Compound & System & Theory & Average N–Si bond length (3 bonds of the defect N, 64-site supercell, single k-point) [Å] \\
\hline
silicon & nitrogen at an interstitial site complexed with antimony at a substitutional site (N_{i}–Sb_{Si}), q = +1, point group Cs & RPBE at r²SCAN's lattice & 1.751 \\